HfSiO4/Si(001), Hf atom (bonded to 4 O at 1.92 to 2.27 Å and 1 Si at 2.81 Å; 2.0 Å from the defect's centre; 1.6 Å into the amorphous HfSiO4 from the interface) at an O vacancy (charge 0; 2.8 Å into the amorphous HfSiO4 from the interface) in a stack; hybrid DFT (HSE06) (remark: one small model of the interface; includes a wider rearrangement of the stack; atoms move off their sites); ground-state IAO charge of Hf: 1.50 e
a-HfO2/a-InGa3Zn2O8 stack, Hf atom (bonded to 5 O at 1.99 to 2.15 Å; 2.0 Å from the defect's centre; 0.6 Å into the amorphous HfO2 from the interface) at an O vacancy (charge 0; 2.0 Å into the amorphous HfO2 from the interface) in a stack; hybrid DFT (HSE06) (remark: one small model of the interface; this charge may be bound only by the small cell); ground-state IAO charge of Hf: 1.19 e
a-HfO2/a-In3GaZn2O8 stack, Hf atom (bonded to 5 O at 1.99 to 2.18 Å and 1 Zn at 3.06 Å; 2.0 Å from the defect's centre; at the interface) at an O vacancy (charge 0; 0.1 Å into the amorphous HfO2 from the interface) in a stack; hybrid DFT (HSE06) (remark: one small model of the interface); ground-state IAO charge of Hf: 1.24 e
monoclinic HfO2(001) on amorphous SiO2, Hf atom (bonded to 6 O at 2.05 to 2.39 Å; 2.0 Å from the defect's centre; 6.3 Å into the monoclinic HfO2 from the other interface) at an O vacancy (charge 0; 5.9 Å into the monoclinic HfO2 from the interface) in a stack; hybrid DFT (HSE06) (remark: one small model of the interface); ground-state IAO charge of Hf: 1.31 e